Computed values

BaZnGa2Si (I-4m2) by r²SCAN → resistivity times mean free path, ρλ (along c) 46.65 10⁻¹⁶ Ω m²
PtRhCuAl3 (Pmm2) by PET-OMAD-S (machine-learned potential) → lowest optical phonon at the zone centre (negative if imaginary) 92.59 cm⁻¹
Al3PAs2 (I-4m2, no. 119), (001) in-plane biaxial strain of +1% by r²SCAN → volume 22.3 Å³ per atom
BeZn3S4 (P-43m, no. 215) by ωB97X → calculated smallest direct gap 8.704 eV
TiCu2 (Cmcm, no. 63) by EAM (force field) (remark: doubtful: it relaxed to a cell whose proportions differ from the given one's by over 8%) → volume 13.9 Å³ per atom
MgAu2Al (P4/mmm, no. 123) by GGA-PBEsol (remark: without LO-TO splitting) → highest zone-center phonon frequency 271 cm⁻¹
AgSn3 (P4/mmm, no. 123) by HSE → volume 24.5 Å³ per atom
SrPdCuGe2 (I-4m2, no. 119) by r²SCAN → resistivity from phonons at 300 K (in the basal plane) 27.94 μΩ cm, resistivity from phonons at 300 K (along c) 17.42 μΩ cm, electron-phonon coupling constant λ 0.644, electrons' mean free path at 300 K 5.755 nm
θ-TaN (P-6m2), -1.5% biaxial strain in the (10-10) plane by HSE → lowest optical phonon at the zone centre (negative if imaginary) 555.0 cm⁻¹
In4PNSb2 (Amm2) by GGA-PBEsol → formation energy 0.12 eV per atom
Zn2Al3InO8 (R-3m) by AM05 (remark: doubtful: it includes the strain energy of another functional's geometry) → formation energy -2.25 eV per atom
Sc3In2N5 (C2/m, no. 12) by HISS → calculated band gap 3.16 eV
Rb2TlI3 (Immm, no. 71), (001) in-plane biaxial strain of -1.5% by GW (G0W0 from HSE06) → calculated band gap 5.47 eV
germanium(IV) selenide (P41212, no. 92) by r²SCAN (remark: without LO-TO splitting) → highest zone-center phonon frequency 308 cm⁻¹
NbNi2Sn (Fm-3m) by HSE → density of states within about 0.2 eV of the Fermi level 0.364 states/eV per atom, mean Fermi velocity 5.659 10⁵ m/s
Al2B3N5 (I-4m2) by r²SCAN (remark: without LO-TO splitting) → highest zone-center phonon frequency 1143 cm⁻¹